Computed values

Within SCAN, Mg₄SrK in F4̄3m (remark: doubtful) is found to have a density of states within about 0.2 eV of the Fermi level of 0.731 states/eV per atom.

Within DFT-r2SCAN, cubic SnNb₃ (+1% uniaxial strain along [111]) is found to have a density of states within about 0.2 eV of the Fermi level of 1.374 states/eV per atom, an energy relative to the unstrained cell of 0.675 meV/atom and a uniaxial stress, positive in tension of 0.928 GPa.

Within MS-PBEl, InGa₃NAs₃ in Pmm2 is found to have a density of states within about 0.2 eV of the Fermi level of 0.031 states/eV per atom.

Within DFT-HSE06, CrNb₆ in C2/m is found to have a density of states within about 0.2 eV of the Fermi level of 0.907 states/eV per atom.

Mg3PtAl3Si2 in P-62m was studied in DFT (LDA), where its density of states within about 0.2 eV of the Fermi level equals 0.231 states/eV per atom.

Within LAK, Ag₃LiY₂Ba₂ in I4mm (-0.5% uniaxial strain along [001]) is found to have a density of states within about 0.2 eV of the Fermi level of 0.874 states/eV per atom.

Sc4Ir2Pt in R-3m was studied in DFT-HSE06, where its density of states within about 0.2 eV of the Fermi level equals 0.478 states/eV per atom.

In₄AgNi in P4/mmm was studied in r2SCAN-L, where its density of states within about 0.2 eV of the Fermi level equals 0.400 states/eV per atom.

Within DFT-PBEsol, Ta₃Ti in P4/nmm is found to have a density of states within about 0.2 eV of the Fermi level of 1.624 states/eV per atom.

Within WC, Cd₂Ti₃ in R3̄m (on the lattice of Ti3Al2) is found to have a density of states within about 0.2 eV of the Fermi level of 1.083 states/eV per atom, a spin polarisation near the Fermi level of 6.76 % and a largest spin moment on one atom of 0.697 μB.

CrHf₂N₃ in Immm was studied in BLYP+SOC, where its density of states within about 0.2 eV of the Fermi level equals 0.313 states/eV per atom, its largest spin moment on one atom equals 2.353 μB and its largest orbital moment on one atom, in size equals 0.010 μB.

B2 FeSi (+2% biaxial strain in the (111) plane) was studied in WC, where its density of states within about 0.2 eV of the Fermi level equals 0.328 states/eV per atom, its energy relative to the unstrained cell equals 9.594 meV/atom and its mean in-plane stress, positive in tension equals 7.686 GPa.

Cu₃V in Fm3̄m was studied in HSEsol, where its density of states within about 0.2 eV of the Fermi level equals 0.341 states/eV per atom, its mean Fermi velocity equals 4.084 10⁵ m/s, its shear modulus (Hill average) equals 62.68 GPa, its Young's modulus (Hill average) equals 168.4 GPa and its Poisson's ratio (Hill average) equals 0.344.

NbMo3 in P42/mmc was studied in DFT-r2SCAN, where its density of states within about 0.2 eV of the Fermi level equals 0.681 states/eV per atom.

Within OFR2, PbSn₂Si in I4̄2d (+2% uniaxial strain along [110], other dimensions held) is found to have a density of states within about 0.2 eV of the Fermi level of 0.075 states/eV per atom.

Pb₃Ge₇ in R3m (on the lattice of Sn3Ge7) was studied in PBEsol+SOC, where its density of states within about 0.2 eV of the Fermi level equals 0.215 states/eV per atom.

Within BLYP, Ga₃Ir₂Ti₃ in P6̄2m is found to have a density of states within about 0.2 eV of the Fermi level of 0.494 states/eV per atom.

Ru₃CoY₂P₄ in C222 (+2% biaxial strain in the (001) plane) was studied in DFT-HSE06, where its density of states within about 0.2 eV of the Fermi level equals 0.244 states/eV per atom, its energy relative to the unstrained cell equals 13.97 meV/atom and its mean in-plane stress, positive in tension equals 7.222 GPa.

CoNi2 in I4/mmm was studied in DFT-PBEsol, where its density of states within about 0.2 eV of the Fermi level equals 0.991 states/eV per atom, its mean Fermi velocity equals 3.401 10⁵ m/s, its spin polarisation near the Fermi level equals -68.70 %, its shear modulus (Hill average) equals 121.3 GPa, its Young's modulus (Hill average) equals 310.7 GPa and its elastic constant C11 equals 442.8 GPa.

Within rSCAN, AlCu in Pm3̄m (+2.4% biaxial strain in the (001) plane, other dimensions held) is found to have a density of states within about 0.2 eV of the Fermi level of 0.316 states/eV per atom, a mean Fermi velocity of 9.076 10⁵ m/s and a mean in-plane stress, positive in tension of 4.854 GPa.

CsCl-type RuSi in Pm-3m was studied in WC, where its density of states within about 0.2 eV of the Fermi level equals 0.113 states/eV per atom.

Within DFT (LDA), Zn₂BaGeSi in I4mm is found to have a density of states within about 0.2 eV of the Fermi level of 0.202 states/eV per atom.

Mo₂TaZr in Fm3̄m was studied in optB88-vdW, where its density of states within about 0.2 eV of the Fermi level equals 1.154 states/eV per atom and its mean Fermi velocity equals 5.174 10⁵ m/s.

ScAuCo4 in F-43m was studied in HISS, where its density of states within about 0.2 eV of the Fermi level equals 0.210 states/eV per atom, its spin polarisation near the Fermi level equals -1.67 % and its largest spin moment on one atom equals 2.010 μB.

ZrSnSe4 in C2/m (on the lattice of ZrTiSe4) was studied in optB86b-vdW, where its density of states within about 0.2 eV of the Fermi level equals 0.233 states/eV per atom.

Within r2SCAN+D4, ZnMg₃Ca₂ in R3̄m is found to have a density of states within about 0.2 eV of the Fermi level of 0.606 states/eV per atom.

Within DFT-r2SCAN, ZnAu₃ in I4/mmm is found to have a density of states within about 0.2 eV of the Fermi level of 0.288 states/eV per atom, a mean Fermi velocity of 12.31 10⁵ m/s, a Drude plasma energy (mean over directions) of 8.406 eV, a Drude plasma energy (in the basal plane) of 8.056 eV, a Drude plasma energy (along c) of 9.066 eV and a resistivity times mean free path, ρλ (mean over directions) of 9.001 10⁻¹⁶ Ω m².

Within vdW-DF2, Mo₃V₂Zr in Cmmm (on the lattice of TiV2Mo3) is found to have a density of states within about 0.2 eV of the Fermi level of 0.896 states/eV per atom.

Hf2WN3 in I4/mmm was studied in DFT-HSE06, where its density of states within about 0.2 eV of the Fermi level equals 0.342 states/eV per atom.

Within DFT-PBEsol, Mo₂Hf₃TiC₃ in P3m1 is found to have a density of states within about 0.2 eV of the Fermi level of 0.960 states/eV per atom.

Within DFT (LDA), Ag₂Pt₅Pd in Immm (-1.6% uniaxial strain along [001]) is found to have a density of states within about 0.2 eV of the Fermi level of 0.995 states/eV per atom.

CaPdLiZn in R3m was studied in r2SCAN+SOC, where its density of states within about 0.2 eV of the Fermi level equals 0.436 states/eV per atom and its mean Fermi velocity equals 6.674 10⁵ m/s.